First-principles data

compound & system & functional & energy relative to the unstrained cell [meV/atom] & uniaxial stress, positive in tension [GPa] \\
\hline
thoreaulite (Ta2SnO6) & under uniaxial strain of -2% in the [010] direction & GGA-PBEsol & 2.191 & -2.633 \\